{"compound": "LiLuW₂O₈", "space_group": "P2/c", "system": "element: O, site: O2", "method": "BSE on r2SCAN", "depth of the O K edge's first peak under the conduction band by the Bethe-Salpeter equation [eV]": 2.4, "linear dichroism of the O K edge [Mb]": 3.20}
{"compound": "Zn₃Al₂Te₆", "space_group": "R3", "method": "DFT (r2SCAN)", "volume [Å³/atom]": 30.4}
{"compound": "NaSrP", "space_group": "P-62m", "system": "temperature: 300, bands: hse06, carriers: electrons, doping: 19", "method": "r2SCAN's bands fitted to HSE06's (without spin-orbit coupling)", "band gap of the bands used, in HSE06 [eV]": 2.01}
{"compound": "Na₂CoGeO₄", "space_group": "Pmn2₁", "system": "start: HSE06", "method": "spin-polarised G0W0@HSE06 (with r2SCAN+U's spin-orbit coupling added)", "band gap by G0W0 from HSE06 with spin-orbit coupling [eV]": 4.13, "splitting of the conduction edge between the spins by G0W0 from HSE06 with spin-orbit coupling [eV]": 0.00, "margin from the conduction edge up to the lowest empty d level by G0W0 from HSE06 with spin-orbit coupling [eV]": 2.13}
{"compound": "In₂AlSb₃", "space_group": "I-4m2", "system": "temperature: 300", "method": "Boltzmann equation in PET-MAD, on a structure that the potential relaxed and DFT didn't", "mean lattice thermal conductivity at 300 K by the Boltzmann equation in a learned potential [W/(m K)]": 11.06, "lattice thermal conductivity in its best direction at 300 K by the Boltzmann equation in a learned potential [W/(m K)]": 12.26, "lattice thermal conductivity in its worst direction at 300 K by the Boltzmann equation in a learned potential [W/(m K)]": 8.66, "ratio of the best direction's lattice thermal conductivity to the worst's at 300 K by the Boltzmann equation in a learned potential": 1.42, "mean lattice thermal conductivity with one isotope of each element at 300 K by the Boltzmann equation in a learned potential [W/(m K)]": 11.12, "mean width of the phonons, as a share of their frequency, at 300 K by the Boltzmann equation in a learned potential [%]": 0.81}
{"compound": "(510)-oriented Sr₃Cu₄Zn₄ surface", "space_group": "Immm", "method": "DFT (r2SCAN)", "surface energy [J/m2]": 0.76}
{"compound": "wurtzite CdS", "space_group": "P6₃mc", "method": "perturbation theory (r2SCAN)", "electronic permittivity, as AMSET was given it": 5.4}
{"compound": "Y₂GeO₂", "space_group": "I4/mmm", "method": "r2SCAN+rVV10, from the optical spectrum", "plasma energy of the free electrons [eV]": 4.84}
{"compound": "Sr₃TeO₆", "space_group": "P2₁/c", "method": "r2SCAN with the gap of HSE06, with independent particles", "film's extinction coefficient k at 365 nm": 0.00, "film's refractive index n at 365 nm": 1.88}
{"compound": "RbLaS2", "space_group": "R-3m", "system": "(0001) surface", "method": "DFT (r2SCAN)", "surface energy [J/m2]": 0.47}
{"compound": "(0001)-oriented ternary skutterudite Ge₃Ir₂Se₃ surface", "method": "DFT (r2SCAN)", "surface energy [J/m2]": 1.04}
{"compound": "quartz-type GaAsO₄", "method": "AMSET (on r2SCAN's bands)", "mobility of electrons in the photodiode [cm²/(V s)]": 49.7, "mobility of holes in the photodiode [cm²/(V s)]": 1.2}